Calculated properties

[r²SCAN ΔSCF on r²SCAN+rVV10 geometries] low-cristobalite SiO2 (101) facet terminated by single silanols at 4.9/nm², O atom (in C13H17HfO4; bonded to C and Hf; accepting an H bond from O) of the adsorbed product of the step O-Hf(MeCp)2(OMe)* + O3 → O-Hf(MeCp)(OMe)(MeCpO3)* (earlier: Hf(MeCp)2Me(OMe) binds at O-H and loses Me as CH4), adsorption density 0.61 nm⁻² (remark: not checked against measurements; the product may have lower forms): core-level O 1s binding-energy shift (relative to O bonded to C and Hf in gaseous Hf(MeCp)2Me(OMe)) = 1.01 eV, initial-state part of the O 1s shift (relative to O bonded to C and Hf in gaseous Hf(MeCp)2Me(OMe)) = 1.58 eV, final-state (screening) part of the O 1s shift (relative to O bonded to C and Hf in gaseous Hf(MeCp)2Me(OMe)) = -0.57 eV
[ωB97M-V without VV10//ωB97X-D3(BJ)] gaseous GaFCl, name: chlorofluorogallium: μ_tot = 2.23 D
[rev-vdW-DF2] (001) face of bare monoclinic WO3, ordered monolayer of the phosphonic acid C8H19O3P (R-PO(OH)2 → RPO3H* + H*, R = octyl, H* on a surface anion), 1.84 × 10¹⁴ molecules/cm², 1 per cell (remark: this kind of calculation missed its lab check; such changes were mostly too negative; protons moved, so the layer isn't quite the equation's product): ΔWF upon coating (vacuum-level offset, band bending not included) = -1.25 eV
[B2GP-PLYP-D3(BJ)//ωB97X-D3(BJ)] reaction GeF(NH2)3(g) + e⁻ → Ge(NH2)3⁻(g) + F(g) (remark: not checked against measurements): thermochemical threshold E_th(0 K) = 4.14 eV
[rev-vdW-DF2] the reaction cyclo[CH2CH2CHCHCH]* → CpH* + H* on Ru(10-15) (remark: not checked against measurements): reaction energy at infinite separation of the adsorbed species = -0.49 eV
[transition-state theory on r²SCAN+rVV10] TiN(111), with a full layer of F in the places of the next N, reaction Mo(CO)6 → Mo(CO)5* + CO, 0.93 nm² cell, gas at 10 Pa (remark: not checked against measurements): Arrhenius activation energy of the gaseous product's desorption step, 250 °C = 0.09 eV, log10 of the prefactor of desorption of the gaseous product in s⁻¹ at 250 °C = 13.9, log10 of the first-order rate constant for desorption of the gaseous product in s⁻¹ at 250 °C = 13.0
[DFT-HSE06] 4H-silicon carbide (space group P63mc), point defect Na_Si, polytype 4H, cubic (k) Si lattice site, charge state q = -3 (remark: from a small supercell, whose images affect the defect strongly): smallest eigenvalue of the on-site force-constant matrix of Na = 9.6 eV/Å², intermediate principal on-site spring constant k_mid of sodium = 10.6 eV/Å², on-site force constant of Na along the stiffest direction = 10.6 eV/Å²
[DFT (LDA)] wurtzite AlN doped with Sc (25% of all cation sites), with the dopants restricted to alternating c-planes, no applied stress, Al36Sc12N48 supercell, polarization reversed uniformly by way of the layered hexagonal phase (remark: the same calculation in r2SCAN+rVV10 missed its lab check; real films switch at far lower fields): E_c,int from the path's maximum slope, forward direction = 16.1 MV/cm, E_c,int from the path's maximum slope, backward direction = 16.0 MV/cm
[LAK on r²SCAN geometries] a-InGaZnO4, In atom (neighbours O at 2.11, 2.12 and 2.19 Å; H at 1.98 Å; nearest metal Zn at 2.99 Å; 1.94 Å from the defect) with the most spin in its sphere at an O vacancy holding one H (charge 0; as H on metal; the missing O was bonded to 2 In and 1 Zn; nearest metals In at 1.9 Å, In at 2.2 Å, Zn at 2.4 Å, Ga at 3.4 Å and Ga at 3.6 Å) (remark: a learned potential made the glass; it may ionize in a larger cell; this form is never the stable one in HSE06): spin-up minus spin-down s-electron count in the atomic PAW sphere = 0.166 electrons, p-electron spin moment of the atom within its PAW sphere = 0.062 electrons, net spin of d character in the atom's projector augmented-wave sphere = -0.003 electrons
[ωB97M-V/SMD//B3LYP-D4] Si–C bond cleavage in the SiC or SiCO cluster model SiF3-CH(SiH3)2 by F⁻ in aqueous solution, 1 M etchant, 3 more waters treated explicitly, associative channel (remark: this method missed its lab check): Gibbs free energy of association of the separated reactants into the reactant complex at 25 °C = 33.9 kJ/mol, Gibbs energy of the first transition state relative to the separated reactants (Si-F forms and Si-O forms, 25 °C) = 78.9 kJ/mol, free energy ΔG of the reaction intermediate referenced to infinitely separated reactants (adduct, 25 °C) = -2.9 kJ/mol, Gibbs free energy of TS2 (Si–C bond cleavage with H transfer) relative to the separated reactants at 25 °C = 99.7 kJ/mol, ΔG_PC relative to isolated reactants (T = 25 °C) = -98.3 kJ/mol
[DFT (LDA)] wurtzite AlN doped with Sc (41.7% of all cation sites), with the dopants restricted to alternating c-planes, no applied stress, Al28Sc20N48 supercell, polarization reversed uniformly by way of the layered hexagonal phase: P_sp (half the switching charge along c) = 109.1 μC cm⁻²
[r²SCAN+rVV10] polar orthorhombic (Pca21) HfO2 with Si on 6.25% of the cation sites, (111) film at -2% biaxial strain, one quasi-random Hf30Si2O64 cell, uniform polarization reversal through the tetragonal structure (remark: this method missed its lab check; the path passes a structure below both polar states; the tetragonal structure is distorted; real films switch at far lower fields): E_c,int from the path's maximum slope, forward direction = 14.4 MV/cm, E_c,int from the path's maximum slope, backward direction = 14.5 MV/cm
[RPBE//rev-vdW-DF2] the reaction CH3NH2* → CH3NH* + H* on Mo/N-terminated β-Mo2N(001) (remark: not checked against measurements): reaction energy at infinite separation of the adsorbed species = 0.03 eV
[HSE06+rVV10 on r²SCAN+rVV10 geometries] one Mo atom on free-standing monolayer h-BN with a single B vacancy, at 2% biaxial tension (remark: not checked against measurements; leaving the opening costs more): energy barrier for passing through the monolayer from the landing site = 1.67 eV
[ωB97M-V//ωB97X-D3(BJ)] gas-phase dissociation PO(OMe)2⁺ → P(OMe)2⁺ + O (remark: not checked against measurements): dissociation energy at 0 K = 4.44 eV
[r²SCAN-D4/SMD//B3LYP-D4] the aqueous cleavage of the Si-Si bond of Si(SiH3)2(OH)-SiH3 (a cluster model of silicon) by HF2⁻, 3 further explicit waters, etchant at 1 mol/L, associative path (remark: this method missed its lab check): Gibbs free energy of association of the separated reactants into the reactant complex at 25 °C = 12.3 kJ/mol, activation free energy from the separated reactants to the first transition state (Si–F bond formation) at 25 °C = 53.7 kJ/mol, ΔG of the first intermediate (adduct) vs. separated reactants at 25 °C = 44.3 kJ/mol, Gibbs free energy change at 25 °C from the separated reactants to the second intermediate, with the bond broken and a new group bonded to the central atom = 60.4 kJ/mol, ΔG(TS3, 2 H transfers) vs. separated reactants at 25 °C = 61.4 kJ/mol, ΔG_PC relative to isolated reactants (T = 25 °C) = -77.9 kJ/mol
[r²SCAN+rVV10] wurtzite AlN with Lu on 33.3% of the cation sites, (0001) film at -3% biaxial strain, one quasi-random Al32Lu16N48 cell, uniform polarization reversal through the layered hexagonal structure: average anion displacement during polarization switching, measured against the cations = 1.278 Å, mean effective charge of an anion over its switching displacement = -2.90 e
[rev-vdW-DF2] dissociation of BOC(CH3)(CHC(CH3)(O))* into acac* and B* on Co(0001), acac: acetylacetonate (remark: this method missed its lab check; only an estimate, as no saddle converged): E_a from the adsorbed reactant = 1.78 eV
[transition-state theory on r²SCAN+rVV10] a-Si3N4 with 4.3 NH2/nm² and 4.3 NH/nm², reaction [C4H7O2]* + Ru(tmm)(CO)3 → [C4H7O2]Ru(tmm)(CO)2* + CO (Ru(tmm)(CO)3 = tricarbonyl(trimethylenemethane)ruthenium) at a full inhibitor layer of butanoic acid (bound by nPrCOOH + NH2* → C4H7O2* + NH3; 4.3 per nm²), cell footprint 1.16 nm², gas pressure set to 10 Pa (remark: not checked against measurements; its edge-sharing tetrahedra may be unusually reactive; one patch of a glass that a learned potential made; the slab has a lower form; with estimated vibrations): log10(net TOF / s⁻¹) at 150 °C, without competing reactions = -21.4, log10(net TOF / s⁻¹) at 250 °C, without competing reactions = -17.4, log10(net TOF / s⁻¹) at 350 °C, without competing reactions = -14.6
[DFT-r2SCAN] zincblende SiGe, interstitial gold diffusion, an ordered alloy, path: the lowest for long-range travel, charge +1 (remark: a rival form or path lies close; not checked against measurements): pressure derivative of the migration barrier, dE_m/dP = -3.1 Å³, strain derivative of the migration barrier for biaxial strain in the (001) plane (tensile positive), minimum over orientations = 21 meV/%, rate of change of the diffusion barrier with equibiaxial tensile strain in the (001) plane, highest value over orientations = 22 meV/%, minimum strain derivative of the migration barrier over orientations, uniaxial stress along [110] (tensile strain positive) = -8 meV/%, largest (most positive) strain coefficient of the migration energy among orientations, under uniaxial tension along [110] = 30 meV/%
[DFT-HSE06] wurtzite GaN with Lu on 25% of the cation sites, stress-free, one quasi-random Ga36Lu12N48 cell (remark: the same calculation in r2SCAN+rVV10 missed its lab check): ordinary component of the high-frequency dielectric tensor, E ⊥ c = 5.36, high-frequency relative permittivity ε_∞ along c = 5.48
[LC-ωPBE + transition-state theory with a kT/h prefactor] Si DB with Si_2O backbonding near the Al2O3/Si(001) interface, 0.6 Å into the Si from interface 1, the upper (001) face of Si against Al2O3, total charge 0, reaction: Si• + NH3 → Si-NH2 + H (remark: one path at one site in one model; the bonds that change differ from those named; the released atom ends up bonded, not free; not checked against measurements): zero-point-corrected log10 of the reverse reaction rate in s⁻¹ at 125 °C = 7.7, zero-point-corrected log10 of the reverse reaction rate in s⁻¹ at 400 °C = 10.1
[DFT-r2SCAN] an interstitial O2 molecule in amorphous In-Ga-Zn oxide (In:Ga:Zn = 1:1:2), charge -2, as a peroxide ion, with O bonded to Zn at 2.01 Å, In at 2.32 Å, and O bonded to Zn at 2.02 Å, Zn at 2.07 Å, Ga at 2.15 Å, In at 2.52 Å (remark: a learned potential made the glass): O–O bond distance = 1.497 Å, highest defect-mode frequency in the harmonic, fixed-host approximation = 857 cm-1, avg. Bader charge per atom of that O = -0.73 e
[ωB97X-D3(BJ)] gaseous SiH(NEt2)2⁺, singlet, cation of: bis(diethylamido)hydridosilicon: Hirshfeld charge of the silicon atom = 0.61 e, Hirshfeld charge of the lone H atom attached to the central Si atom = -0.01 e, Hirshfeld charge on each diethylamido ligand = 0.20 e
[r²SCAN+rVV10//PBE0-D3(BJ)] gas-phase reaction Si(CH3)3(N(CH3)2) → Si(CH3)3(NCH3) + CH3: enthalpy of reaction at 298 K = 315.6 kJ/mol
[RPBE//r²SCAN+rVV10] Re(0001) + 3.8 Br nm⁻² (terrace), etch step *ReBr + *Br → ReBr2(g) (the Re is an adatom, and takes Br from the terrace), periodic surface cell, 1.05 nm² in area (remark: not checked against measurements; a higher saddle may lie on the way): kinetic barrier = 0.39 eV, reverse barrier from the adsorbed products = 0.09 eV
[DFT-HSE06] alpha-GeTe (space group R3m), Ir on Ge's site: shortest Ir–Te bond length, q = +1 = 2.68 Å, off-center displacement of Ir (charge state +1) = 0.29 Å, shortest Ir–Ge bond length, q = -3 = 2.44 Å, off-center displacement of Ir (charge state -3) = 3.00 Å
[r²SCAN+SOC] CaZnGe (space group P63/mmc), r2SCAN structure: average Fermi velocity = 4.18 ×10⁵ m/s
[HSE06 on r²SCAN+rVV10 geometries] rs-Al0.67Sc0.33N doped with 2.08 cation% Ti and 2.08 anion% C, stress-free, Al31Sc16TiCN47 SQS supercell, one configuration (remark: not checked against measurements): valence-band maximum relative to that of the wurtzite phase, aligned at the anions = 0.76 eV, LUMO level relative to the wurtzite phase's LUMO, aligned at the anions = -1.11 eV
[DFT-PBEsol] Al-site Mn at the [1-10] symmetric tilt Σ3 (112) grain boundary in CsCl-type RuAl, A = 0.87 nm² per solute (remark: not checked against measurements): solute-induced change in the work of separation per solute atom in the Rice-Wang model, lowest-energy site on either fracture surface (negative = embrittling) = 0.58 eV
[rev-vdW-DF2] CH2CCCCH2* on ScSi(010) (Sc/Si termination, cell with c < a < b) (remark: this method missed its lab check on binding energies): adsorption Gibbs free energy ΔG_ads(T, p) at T = 200 °C and p = 10 Pa, harmonic approximation = -2.04 eV, adsorption Gibbs free energy ΔG_ads(T, p) at T = 300 °C and p = 10 Pa, harmonic approximation = -1.76 eV, adsorption Gibbs free energy ΔG_ads(T, p) at T = 400 °C and p = 10 Pa, harmonic approximation = -1.48 eV
[LDA on r²SCAN+rVV10 geometries] 180° domain wall of (110) orientation in Hf0.5Zr0.5O2 in its polar orthorhombic Pca2_1 structure, with the tetragonal pattern kept and the polar layers in register, cations ordered in planes that alternate along a (remark: not checked against measurements): wall energy = 339.1 mJ/m², wall-migration barrier for the entire wall advancing one step, each O staying in its own cation tetrahedron = 73.4 mJ/m²